When Sn4CuAu3 [P-3m1] is calculated with DFT-PBEsol (remark: doubtful: it includes the strain energy of another functional's geometry), the energy of mixing from SnCu and SnAu in the P63/mmc structure is -7.561 meV/atom.